Simulation summary

Task: estimate the r2SCAN meta-GGA result for tetragonal intermetallic CaHfZrIr2 (space group I-4m2).
Answer: Bader volume averaged over Ca sites 14.6 Å³, Bader volume averaged over Hf sites 16.0 Å³, Bader volume averaged over Zr sites 15.4 Å³ and Bader volume averaged over Ir sites 32.4 Å³

Q: What does r2SCAN meta-GGA give for cubic intermetallic ScZr7 (space group Fm-3m)?
A: The Bader volume averaged over Sc sites is 13.8 Å³ and the Bader volume averaged over Zr sites is 24.8 Å³.

Task: estimate the r2SCAN meta-GGA result for tetragonal intermetallic Mg2PtZn (space group I-4m2).
Answer: Bader volume averaged over Mg sites 5.8 Å³, Bader volume averaged over Pt sites 32.6 Å³ and Bader volume averaged over Zn sites 19.5 Å³

Task: estimate the r2SCAN+rVV10 result for cubic bismuth magnesium selenide (Bi2MgSe4) (space group Fd-3m).
Answer: Bader volume averaged over Bi sites 23.2 Å³, Bader volume averaged over Mg sites 7.3 Å³ and Bader volume averaged over Se sites 37.9 Å³

Q: What does r2SCAN+rVV10 give for triclinic C9H17B9FeO2 (space group P-1)?
A: The Bader volume averaged over Fe sites is 9.2 Å³, the Bader volume averaged over H sites is 8.6 Å³, the Bader volume averaged over B sites is 5.8 Å³, the Bader volume averaged over C sites is 10.7 Å³ and the Bader volume averaged over O sites is 19.5 Å³.

Task: estimate the r2SCAN meta-GGA result for BaMn2FeH8 (space group P-3).
Answer: Bader volume averaged over Ba sites 26.2 Å³, Bader volume averaged over Mn sites 11.2 Å³, Bader volume averaged over Fe sites 10.2 Å³ and Bader volume averaged over H sites 7.7 Å³

Task: estimate the r2SCAN+rVV10 result for orthorhombic lanthanum bismuth antimonide (La3Bi2Sb) (space group Immm).
Answer: Bader volume averaged over La sites 25.0 Å³, Bader volume averaged over Bi sites 47.1 Å³ and Bader volume averaged over Sb sites 46.0 Å³

Task: estimate the r2SCAN meta-GGA result for trigonal titanium molybdenum cobalt phosphide (TiMo2CoP4) (space group P-3m1).
Answer: Bader volume averaged over Ti sites 9.8 Å³, Bader volume averaged over Mo sites 13.7 Å³, Bader volume averaged over Co sites 9.5 Å³ and Bader volume averaged over P sites 16.2 Å³

Task: estimate the r2SCAN meta-GGA result for rhombohedral barium manganese plutonium nitride (Ba2Mn2PuN6) (space group R-3m).
Answer: Bader volume averaged over Ba sites 24.6 Å³, Bader volume averaged over Mn sites 9.6 Å³, Bader volume averaged over Pu sites 15.8 Å³ and Bader volume averaged over N sites 15.3 Å³

Task: estimate the r2SCAN meta-GGA result for orthorhombic yttrium iron silicide (Y2Fe5Si4) (space group Fmmm).
Answer: Bader volume averaged over Y sites 15.1 Å³, Bader volume averaged over Fe sites 14.5 Å³ and Bader volume averaged over Si sites 16.4 Å³

Q: What does r2SCAN meta-GGA give for tetragonal intermetallic Zr3Cu2Zn (space group P4/mmm)?
A: The Bader volume averaged over Zr sites is 16.2 Å³, the Bader volume averaged over Cu sites is 19.0 Å³ and the Bader volume averaged over Zn sites is 19.5 Å³.

Task: estimate the r2SCAN+rVV10 result for Cs2Pa2Se5 (space group Cmce).
Answer: Bader volume averaged over Cs sites 37.5 Å³, Bader volume averaged over Pa sites 20.7 Å³ and Bader volume averaged over Se sites 32.4 Å³